LDA predicts that TaNbCN in Amm2 (initial structure: Pm) has a DOS near E_F (about ±0.4 eV) of 0.414 states/eV per atom.
vdW-DF-cx gives pyrite-type PdSe2 a DOS near E_F (about ±0.4 eV) of 0.567 states/eV per atom.
r2SCAN gives Ti2NbCo8Cu in Pmm2 (-1% biaxial strain parallel to (001)) a DOS near E_F (about ±0.4 eV) of 1.262 states/eV per atom, an energy difference ΔE with respect to the unstrained lattice of 2.843 meV/atom and an average in-plane normal stress (+ tensile, − compressive) of -3.849 GPa.
LDA gives MoIrSiGe in Pmm2 (at 6 GPa) a DOS near E_F (about ±0.4 eV) of 0.528 states/eV per atom.